crystal  space group  system  method  electron affinity [eV]
Sn2O3  C2/m  (20-1) surface, ending in Sn over O, from the bulk band edges  HSE  3.48
tetragonal Cd2MgSe4Zn(001) surface  I-4, No. 82  terminated by Mg (out of MgCd) over 2 Se, from the bulk band edges  r2SCAN+rVV10  5.54
BiMg2VO6  Cmcm  (110) surface, ending in MgO over 2 O, from the bulk band edges  HSE  2.52
Be4Te3Se  P-4m2  (001) surface, ending in half a plane of Be over Se, from the bulk band edges  HSE  3.03
BaCaMgF6  P-31c  (10-11) surface, ending in F (out of BaF2) over Mg and F, from the bulk band edges  r²SCAN  1.35
orthorhombic Ba2Cu3LiO6(111) surface  Fmmm, No. 69  terminated by half a layer of Cu over O, from the bulk band edges  HSE  3.35
rhombohedral Ca3IrO6(11-20) surface  R-3, No. 148  terminated by half a layer of O over Ca, 2 O, Ca, 2 O, 2 Ir, 2 O, Ca, 2 O, Ca, 2 O and 2 Ca, from the bulk band edges  r²SCAN  4.03
monoclinic O6PdSe2(001) surface  P2_1/c, No. 14  terminated by half a layer of O over half a layer of O and Se, from the bulk band edges  r²SCAN  5.79
monoclinic BiFMoO4(20-1) surface  C2/m, No. 12  terminated by O over Bi, from the bulk band edges  r²SCAN  3.38
monoclinic MgSe2Zn(010) surface  Cm, No. 8  terminated by MgSe2Zn over MgSe2Zn, from the bulk band edges  HSE  3.57
rhombohedral Ba2O6SrTe(01-12) surface  R-3, No. 148  terminated by O over 2 Ba, from the bulk band edges  HSE  -0.07
cubic Cs3O3Sb(100) surface  P2_13, No. 198  terminated by 2 Cs over O, from the bulk band edges  r2SCAN+rVV10  -0.28
orthorhombic Ag2GeSeTe2(100) surface  Cmc2_1, No. 36  terminated by Te over Ag, from the bulk band edges  HSE  4.67
orthorhombic La2S5Zr(001) surface  Pnma, No. 62  terminated by 3 S over S, Zr, La2S, La2S, Zr, S, 3 S and 2 S, from the bulk band edges  HSE  4.41
orthorhombic Mg4STe3(100) surface  Pmn2_1, No. 31  terminated by Mg2TeS over Mg, from the bulk band edges  HSE  2.92
LiCa2InGe2  Pnma  (100) surface, ending in LiCa over CaIn, from the bulk band edges  HSE  1.92
SrZr(PO4)2  P-1  (011) surface, ending in O over 2 O, from the bulk band edges  r²SCAN  3.03
orthorhombic Gd2O5Ti(001) surface  Pnma, No. 62  terminated by O over Gd, from the bulk band edges  r²SCAN  2.09
CaLaCuSe2S  Cmcm  (130) surface, ending in Cu over CaS, from the bulk band edges  HSE  2.92
orthorhombic AgLaSrTe3(011) surface  Cmcm, No. 63  terminated by Ag over Te, from the bulk band edges  r2SCAN+rVV10  4.26
orthorhombic AgInSTe(101) surface  I2_12_12_1, No. 24  terminated by Te over In, from the bulk band edges  r2SCAN+rVV10  4.80
GaAl7O12  R-3  (01-12) surface, ending in half a plane of O over 4 O and GaAl3, from the bulk band edges  r²SCAN  2.58
trigonal BiMg3Sb(0001) surface  P3m1, No. 156  terminated by half a layer of Mg over Sb, from the bulk band edges  HSE  3.34
zircon-type ScVO4  I41/amd  (110) surface, ending in 2 O over ScV, from the bulk band edges  r²SCAN  5.20
triclinic P4RuSi4(101) surface  P1, No. 1  terminated by half a layer of P over Si, from the bulk band edges  r²SCAN  3.45
triclinic MoO6Zr2(010) surface  P-1, No. 2  terminated by Zr over O, from the bulk band edges  r2SCAN+U  4.65
monoclinic Cu2SiTe3(11-1) surface  Cc, No. 9  terminated by 2 Te over CuSi, from the bulk band edges  HSE  4.01
cubic Hf3O8Si(110) surface  P-43m, No. 215  terminated by 2 O over 2 Hf, from the bulk band edges  r²SCAN  2.29
tetragonal Al2GeSe(110) surface  I-42d, No. 122  terminated by Al2GeSe over Al2GeSe, from the bulk band edges  HSE  3.65
Sr2YNbO6  P21/c  (010) surface, ending in O over O and SrO, from the bulk band edges  r²SCAN  2.54
rhombohedral Cd2HgO3(10-14) surface  R-3m, No. 166  terminated by O over Cd, from the bulk band edges  HSE  4.63
orthorhombic AsCdP(011) surface  I2_12_12_1, No. 24  terminated by half a layer of Cd over As, from the bulk band edges  r²SCAN  3.42